DFT-r2SCAN gives monoclinic Cs3TlSb2 (C2/m) an incompressibility of 10 GPa.

strained cells' stresses (r2SCAN+rVV10) predicts that tetragonal Zn2AuInSn2Te8 (P-4) (temperature: 600, bands: hse06, carriers: electrons, doping: 19) has a longitudinal elastic modulus (AMSET input) of 53 GPa.

r2SCAN+rVV10, from the optical spectrum gives Sc2HfSe6 (P-31m) a Drude plasma frequency of 3.38 eV.

r2SCAN+rVV10 predicts that rhombohedral KBa3Hf2Nb2O12 (R-3m) has an incompressibility of 183 GPa.